Calculated properties

MACE-MPA-0 (machine-learned potential) run on AlScBa2O5 in Imma finished: energy of formation = -3.20 eV/atom
GGA-PBEsol run on NiIrNbMg in F-43m finished: density of states within about 0.2 eV of the Fermi level = 0.811 states/eV per atom, mean Fermi velocity = 3.295 10⁵ m/s, shear modulus (Hill average) = 46.66 GPa, Young's modulus (Hill average) = 129.5 GPa, elastic constant C11 = 212.6 GPa, elastic constant C12 = 181.9 GPa
mBEEF run on FeIr7 in Fm-3m (remark: not the ground state) finished: energy of formation = -0.06 eV/atom
MS2 run on AlAuScLi in F-43m finished: calculated smallest direct gap = 1.179 eV
r2SCAN+rVV10 run on HgPt2Fe in P4/mmm, using the FePt2Zn cell parameters finished: density of states within about 0.2 eV of the Fermi level = 0.528 states/eV per atom, mean Fermi velocity = 5.199 10⁵ m/s, spin polarisation near the Fermi level = -63.21 %, largest spin moment on one atom = 3.260 μB
r2SCAN+rVV10 run on VNi2Si3 in P-4m2 finished: volume = 13.1 Å³/atom
GGA-PBEsol run on Sr2CuInO3S in P4/nmm, -0.8% biaxial strain in the (001) plane finished: energy relative to the unstrained cell = 1.161 meV/atom, mean in-plane stress, positive in tension = -1.469 GPa
GGA-PBEsol run on YRhGe3 in I4mm finished: elastic constant C33 = 172.5 GPa, elastic constant C44 = 35.39 GPa, Poisson's ratio (Hill average) = 0.343, longitudinal speed of sound in a polycrystal = 4.736 km/s, transverse speed of sound in a polycrystal = 2.318 km/s, elastic Debye temperature = 292.8 K
PET-MAD-S 1.6 (machine-learned potential) run on Al2In4NSbAs4 in Pm, under uniaxial strain of +1.5% in the [100] direction (remark: without LO-TO splitting) finished: top optical phonon = 486 cm-1
GGA-PBEsol run on Mg2PAt in I-42d finished: lowest optical phonon at the zone centre (negative if imaginary) = 41.13 cm⁻¹, mean electronic relative permittivity = 6.001, long-wavelength refractive index (mean over directions) = 2.450, birefringence (extraordinary less ordinary index) = -0.055
revTPSS run on WNbGe in P-62m finished: density of states within about 0.2 eV of the Fermi level = 0.391 states/eV per atom
GGA-PBEsol run on Pd5FeV2 in I4/mmm, using the Co2FePd5 cell parameters finished: mean distance to the nearest neighbour = 2.630 Å, mean distance from the V site to its 12 nearest neighbours = 2.637 Å
GGA-PBEsol run on Pb2Hf in P4/nmm (remark: doubtful: the cell is unstable against strain in DFT) finished: elastic constant C11 = 95.93 GPa, elastic constant C12 = 70.98 GPa, elastic constant C13 = 59.33 GPa, elastic constant C33 = 107.5 GPa, elastic constant C44 = -60.47 GPa
r²SCAN run on distrontium germanide in Fm-3m finished: lowest optical phonon at the zone centre (negative if imaginary) = 120.6 cm⁻¹, mean lattice thermal conductivity at 300 K = 3.734 W/(m K), mean lattice thermal conductivity at 300 K with a single isotope of each element = 3.763 W/(m K)
r²SCAN run on Ti3Ta3CN2 in P3m1 finished: density = 10.31 g/cm³, mean distance to the nearest neighbour = 2.134 Å, lattice constant a = 3.043 Å, lattice constant c = 14.58 Å, mean distance from the Ti site to its 3 nearest neighbours = 2.114 Å
optB88-vdW run on rock-salt chromium monocarbide finished: net moment = 0.71 μB/atom